Calculated properties

DFT-r2SCAN gives a Bi atom occupying a Pt lattice site (Bi_Pt) in L10 CoPt (P4/mmm) (1 in every 16 substituted) a density of electronic states g(E) within roughly 0.4 eV on either side of the Fermi level of 0.750 states/eV per atom, a DOS spin polarization near EF of -64.26 %, a total magnetic moment per cell of 38.12 μB and a maximum spin magnetic moment on a single atom of 2.184 μB.